Computed values

| Formula | Case | Theory | Remark | Mean static permittivity (at fixed strain) | Lowest principal static permittivity (at fixed strain) | Middle principal static permittivity (at fixed strain) | Highest principal static permittivity (at fixed strain) |
|---|---|---|---|---|---|---|---|
| HfO2 in the tetragonal P42/nmc phase with 3.12% calcium and 6.25% niobium substitution on the cation sublattice | zero external stress, random alloy modelled by one Hf29Nb2CaO64 SQS | DFT (LDA) | the same calculation in r2SCAN+rVV10 missed its lab check; the tetragonal cell is distorted, and is tetragonal only on average | 29.2 | 23.7 | 31.2 | 32.8 |